Calculated properties

Q: What does DFT-HSE06 give for Ni_ad on the Se-terminated surface of free-standing monolayer MoSSe (Janus 2H) (remark: such sites, shapes and spins missed their lab check)?
A: The height of the Ni atom above the sheet's outer atomic plane (charge 0) is 1.02 Å and the Bader charge of the Ni atom (charge 0) is 0.16 e.